EAM (force field) gives Cu2PtNi (space group R3m, #160) (remark: without LO-TO splitting) a highest-frequency Γ mode without LO–TO splitting of 277 cm⁻¹.
rev-vdW-DF2 predicts that GeSc2Sb2Te7 (space group P3m1, #156) has an atomic volume of 30.3 Å³ per atom.
PBEsol predicts that YMn2Sb2 (space group P-3m1, #164) has a formation energy of -0.24 eV atom⁻¹.
SevenNet-0 (machine-learned potential) predicts that MnCoPt (space group I4mm, #107) (+1.5% (100) biaxial strain) has an atomic volume of 13.2 Å³ per atom.